First-principles data

one added water molecule (whole or as two hydroxyls) in amorphous In-Zn oxide (In:Zn = 1:2), mean over sites beside voids
functional: r2SCAN
remark: a learned potential made the glass; not checked against measurements, and a related check on crystals missed
energy as two hydroxyls less that as the whole molecule: -0.66 eV

a-In-Zn-O (cation ratio In:Zn = 5:1), In atom (bonded to 5 O; 3.66 Å from the defect) at an O vacancy holding one H (charge -1; as H on metal; the missing O was bonded to 3 In; nearest metals In at 1.9 Å, In at 2.0 Å, In at 2.4 Å, In at 2.7 Å and Zn at 4.0 Å)
functional: r2SCAN
remark: not checked against measurements; a learned potential made the glass; the structure isn't a minimum in HSE06; it may ionize in a larger cell; metals trap two of the electrons, and in HSE06 such forms are almost never as stable as charge +1; without the cell's charged background, about 0.2 eV higher per unit of positive charge; with the core hole its sign may differ
initial-state In 1s binding-energy shift (relative to its element's mean in the defect-free film): -0.33 eV
initial-state In 1s binding-energy shift (relative to the same atom without the defect): -0.02 eV

isolated Ti adatom on a 1T-HfS2 monolayer, unreacted adsorbed state
functional: PBEsol
remark: the same calculation in r2SCAN+rVV10 missed its lab check
binding energy against the free atom (positive if bound): 5.33 eV

a-In-Ga-O (cation ratio In:Ga = 1:1), O atom (neighbours Ga at 1.80 Å (which has 4 O), In at 2.14 Å (6 O), In at 2.22 Å (6 O)), quenched, defect-free, sample ID 4, 1 eV broadening applied, energy calibrant: measured ZnO peak
functional: LAK with a full core hole on r²SCAN geometries
remark: such values missed their lab check; a learned potential made the glass
onset of the O K-edge absorption (where the cross-section reaches 0.25 Mb): 531.86 eV
centroid of the O K-edge absorption (over 528 to 548 eV): 538.58 eV
peak energy of the O K-edge absorption (1st of 4 peaks): 533.4 eV
peak energy of the O K-edge absorption (2nd of 4 peaks): 535.8 eV
peak energy of the O K-edge absorption (3rd of 4 peaks): 539.8 eV
peak energy of the O K-edge absorption (4th of 4 peaks): 546.3 eV

Cu (111), bare, reaction [C4H9S]* + SiH3(NiPr2) → NiPr2* + [C4H9S]SiH3 (SiH3(NiPr2) = (diisopropylamino)silane) at a full inhibitor layer of butanethiol (bound by BuSH → C4H9S* + ½ H2; 6.1 per nm²), less one molecule per cell,, supercell area 1.48 nm², p_gas = 10 Pa
functional: transition-state theory on r²SCAN+rVV10
remark: not checked against measurements; a surface atom is drawn up, over an unknown barrier; from a constrained structure, not a true saddle; with estimated vibrations
log10 of the prefactor of the reaction from the adsorbed state in s⁻¹ (250 °C): 12.4
log10 of the rate constant of the reaction from the adsorbed state in s⁻¹ (250 °C): -20.4

Co adatom on freestanding h-BN monolayer with one missing hexagonal ring (six atoms)
functional: rev-vdW-DF2 on r²SCAN+rVV10 geometries
remark: the same calculation in r2SCAN+rVV10 missed its lab check
binding energy (at its deepest site, against the free atom, positive if bound): 4.79 eV
energy relative to an adatom on the pristine sheet (at its deepest site): -4.23 eV

amorphous SiO2 with 4.1 OH groups/nm², O atom (in a molecule with no bond to the surface; bonded to C and Si; one of 4 alike) of intact adsorbed Si(OEt)4, at a coverage of 0.69/nm²
functional: HSE06 ΔSCF on r²SCAN+rVV10 geometries
remark: not checked against measurements; one small patch, and a learned potential made the glass; the surface is metastable, as it has a lower form
core-level O 1s binding-energy shift (relative to O bonded to C and Si in gaseous Si(OEt)4): 0.36 eV

β-Si3N4(0001) with 6.0 NH2 and 6.0 NH per nm², band of the symmetric Si-Cl stretch of Cl bonded to Si (mixed with the skeletal bend at Si bonded to C, two Cl and N; one mode per cell) at the reacting site after the step N-H* + Si(nPr)Cl3 → N-Si(nPr)Cl2* + HCl, 1.5 nm² cell
functional: PBEsol
remark: such values missed their lab check in r2SCAN+rVV10; the product may have lower forms; less sure, as it couples to atoms that were held
harmonic wavenumber: 469 cm-1

intermetallic KSn2 (P6_3/mmc), r2SCAN-optimized geometry
functional: HSE06 + Boltzmann transport with a constant mean free path
remark: not checked against measurements
transverse orbital magnetoresistance Δρ/ρ (averaged over three axes, with field times mean free path at 100 T nm): 2.4 %
transverse orbital magnetoresistance Δρ/ρ (averaged over three axes, with field times mean free path at 1000 T nm): 51 %
longitudinal orbital magnetoresistance Δρ/ρ (averaged over three axes, with field times mean free path at 100 T nm): 1.0 %
longitudinal orbital magnetoresistance Δρ/ρ (averaged over three axes, with field times mean free path at 1000 T nm): 17 %

a free-standing (110) film of 8 cation layers cut from monoclinic (P21/c) HfO2, at +3% biaxial strain, bare
functional: r²SCAN+rVV10
remark: not checked against measurements
surface energy (mean of both faces, relative to the equally strained crystal): 1.8 J/m²
energy relative to the bulk monoclinic (P21/c) phase without strain: 628.8 meV per cation
energy of the equally strained crystal that it was cut from relative to the bulk monoclinic (P21/c) phase without strain: 68.6 meV per cation
magnitude of the difference between its faces' vacuum levels: 0.00 eV

(111)-oriented silicon with hydrogen surface termination outside the reaction site, band of the antisymmetric Si-Cl stretch of Cl bonded to Si (one mode per cell) at the reacting site after the step SiH2Cl2(g) → SiHCl2* + H* (at two neighbouring top atoms (bare Si and bare Si)), cell area 1.2 nm²
functional: r²SCAN+rVV10
remark: not checked against measurements; this method's intensities are noisy on Si and Ge, and weak ones by twofold or more; the product may have lower forms
infrared intensity (per cell, field normal to the surface): 0.0 km/mol

the gas-phase ion-pair formation e⁻ + C2H4 → CH2⁺ + CH2⁻ + e⁻, parent molecule: ethylene
functional: PBE0-D3(BJ)//ωB97X-D3(BJ)
remark: not checked against measurements
thermochemical threshold energy at 0 K: 17.15 eV

reaction Mo(N(CH3)2)3* → Mo(N(CH3)2)2* + N(CH3)2* on Mo(110)
functional: rev-vdW-DF2
remark: this method puts whole depositions too far uphill
reaction energy (each species adsorbed separately): -0.82 eV

NiSi2 (Fm-3m), free-standing 1.79 nm thick (100) film, 13 atomic layers, both faces Si-terminated, 300 K, current along [001]
functional: r2SCAN
remark: not checked against measurements
ballistic conductance per width: 13.5 G₀/nm
ballistic conductance per cross-sectional area: 0.583 ×10¹⁵ S/m²
ratio to the bulk's ballistic conductance per area: 1.12
ratio to the bulk's conductivity (at the same constant relaxation time): 1.11

cubic zinc-blende GaN with 12.5% of the cations substituted by Mg and 12.5% by Hf, zero stress, one Ga36Mg6Hf6N48 special quasirandom structure (SQS)
functional: r2SCAN
remark: not checked against measurements
lattice constant a: 4.580 Å

a-InGaZnO (In:Ga:Zn = 4:2:3), O atom (bonded to 2 In, 1 Ga and 1 Zn; 3.15 Å from the defect) at interstitial H (charge -1; as a hydroxyl; nearest metals In at 2.3 Å, Zn at 2.5 Å, In at 2.6 Å, Zn at 2.8 Å and In at 2.9 Å)
functional: r2SCAN
remark: not checked against measurements; a learned potential made the glass; metals trap two of the electrons, and in HSE06 such forms are almost never as stable as charge +1; includes a lasting rearrangement of the glass; without the cell's charged background, about 0.2 eV higher per unit of positive charge; with the core hole its sign may differ
initial-state O 1s binding-energy shift (relative to its element's mean in the defect-free film): 0.57 eV
initial-state O 1s binding-energy shift (relative to the same atom without the defect): 0.32 eV

the gas-phase insertion MoO2I2 + SiCl2 → MoO2(SiCl2I)I
functional: transition-state theory with Eckart tunneling on ωB97M-V//ωB97X-D3(BJ)
remark: this method missed its lab check on rates; a lower saddle may exist; overstated, as the saddle lies below the reactants; may be far slower at low pressure
log10 of the rate constant in cm³ molecule⁻¹ s⁻¹ (100 °C, high-pressure limit): -9.6
log10 of the rate constant in cm³ molecule⁻¹ s⁻¹ (200 °C, high-pressure limit): -9.6
log10 of the rate constant in cm³ molecule⁻¹ s⁻¹ (300 °C, high-pressure limit): -10.1
log10 of the rate constant in cm³ molecule⁻¹ s⁻¹ (400 °C, high-pressure limit): -10.9

underdense amorphous InGaZnO4 of density 5.53 g/cm³, O atom (bonded to 1 In, 1 Ga and 1 Zn; 3.34 Å from the defect) at an O vacancy holding one H (charge -1; as H on metal; the missing O was bonded to 4 In; nearest metals In at 1.9 Å, In at 2.0 Å, In at 2.5 Å, In at 2.7 Å and Ga at 3.6 Å)
functional: HSE06 on r²SCAN geometries
remark: such values missed their lab check; a learned potential made the glass; metals trap two of the electrons, and in HSE06 such forms are almost never as stable as charge +1; includes a lasting rearrangement of the glass
quadrupole coupling C_Q of ¹⁷O: 5.69 MHz

Tm-substituted polar orthorhombic HfO2 with Tm on 12.5% of cation sites and 3.12% of the O sites vacant to compensate it, zero stress, one Hf28Tm4O62 special quasirandom structure (SQS)
functional: PBEsol
remark: not checked against measurements
mean optical permittivity: 4.98

electron-attachment-induced cleavage of vapor-phase AlF3(CO) into neutral AlF2(CO) and the atomic fluorine anion
functional: B2GP-PLYP-D3(BJ)//ωB97X-D3(BJ)
remark: not checked against measurements
thermochemical threshold energy at 0 K: 3.52 eV

titanium disilicide (Fddd), C54 structure, axes b < a < c, in compression along [010], other stresses relaxed
functional: r2SCAN
remark: past the first instability in r2SCAN
transverse strain (along [100], at 14% compressive strain): 3.6 %
transverse strain (along [100], at 14.6% compressive strain): 4.2 %
transverse strain (along [100], at 15.3% compressive strain): 4.8 %
transverse strain (along [100], at 15.6% compressive strain): 5.2 %
transverse strain (along [100], at 16% compressive strain): 5.7 %

AsIn4P3 (P-43m), B_{i} defect, alloy with ordered site occupancies
functional: HSE06
remark: a charge may not be stable; a lower state may be missing; this method missed its lab check
highest stable charge: 3 e

metathesis reaction SiHCl3 + Al(C2H5)3 → SiCl3CH2CH3 + AlH(C2H5)2 in the gas phase
functional: transition-state theory with Eckart tunneling on PBE0-D3(BJ)//ωB97X-D3(BJ)
remark: not checked against measurements
log10 of the rate constant in cm³ molecule⁻¹ s⁻¹ (100 °C, high-pressure limit): -24.8
log10 of the rate constant in cm³ molecule⁻¹ s⁻¹ (200 °C, high-pressure limit): -23.0
log10 of the rate constant in cm³ molecule⁻¹ s⁻¹ (300 °C, high-pressure limit): -21.8
log10 of the rate constant in cm³ molecule⁻¹ s⁻¹ (400 °C, high-pressure limit): -20.9

O-precovered Ru(0001) (0.25 ML, hcp sites, 2×2), C atom (bonded to 3 C and Ru; one of 2 alike) of intact adsorbed Ru(EtCp)2, at a coverage of 0.99/nm²
functional: r²SCAN ΔSCF on r²SCAN+rVV10 geometries
remark: its lab check passed, but had no case like this; the hole is probably overscreened in this small cell
core-level C 1s binding energy (from the Fermi level, calibrated to one measured line): 284.75 eV

pristine (010) facet of Pnma NiSi (smallest lattice constant b), surface Si atom (bonded to 4 Ni, and to C of the adsorbate; 0.1 Å above the adsorbate-free surface's top heavy atom) beside intact adsorbed CF, at a coverage of 0.89/nm²
functional: r²SCAN+rVV10
remark: the thin slab distorts; the surface is metastable, as it has a lower form; a bond of the surface opens
shortest bond length Si-Ni: 2.28 Å
longest bond length Si-Ni: 2.57 Å
bond length Si-C (to the adsorbate): 1.87 Å

ion-pair dissociation of gaseous BaH into Ba⁺ and H⁻ by electron impact
functional: ωB97M-V//ωB97X-D3(BJ)
remark: not checked against measurements
thermochemical threshold energy at 0 K: 6.48 eV

Co(acac)3 adsorbed on Si-terminated CoSi2(111), acac: acetylacetonate
functional: rev-vdW-DF2
remark: this method missed its lab check
adsorption energy (negative if bound): -0.93 eV
formation energy (against Co(s), CH4(g), H2O(g) and H2(g)): 15.03 eV

[Au(OH)(H2O)3]²⁺(aq), four-coordinate square planar, total spin 0
functional: ωB97M-V/SMD//B3LYP-D4 with no outer waters
intrinsic atomic orbital charge on Au: 1.56 e
mean intrinsic atomic orbital charge per water ligand: 0.28 e
intrinsic atomic orbital charge on the hydroxide ligand: -0.39 e
intrinsic atomic orbital charge on the most positive H: 0.476 e

gaseous AlMe2(NiPr2), name: (diisopropylamido)dimethylaluminium
functional: ωB97M-V//ωB97X-D3(BJ)
remark: not checked against measurements; the ion is at best metastable
adiabatic electron affinity: -0.33 eV
anion vertical detachment energy: 0.36 eV

W (110), bare, reaction SiH3(NiPr2) → SiH2(NiPr2)* + H* (SiH3(NiPr2) = (diisopropylamino)silane) at a full inhibitor layer of (dimethylamino)trimethylsilane (bound by SiMe3(NMe2) → SiC5H14N* + ½ H2; 2.0 per nm²), 1.48 nm² supercell
functional: r²SCAN+rVV10
remark: not checked against measurements; an unconfirmed saddle; the inhibitors move aside, over an unknown barrier
transition-state energy (relative to the separated reactants): -1.90 eV

gas-phase dissociative electron attachment e⁻ + PO(OMe)2 → PO(OMe)⁻ + OCH3
functional: CCSD(T)//ωB97X-D3(BJ)
remark: not checked against measurements
thermochemical threshold energy at 0 K: 1.64 eV

cubic yttria (Ia-3), Li_{Y} defect, substitutional 8a site bonded to 6 O, mean bond length at the site 2.28 Å, atoms exchanged with the pure elemental phases
functional: rev-vdW-DF2 with HSE06 band edges
remark: not checked against measurements
formation energy with Fermi level in mid gap: 5.98 eV
most stable charge with Fermi level in mid gap: -2 e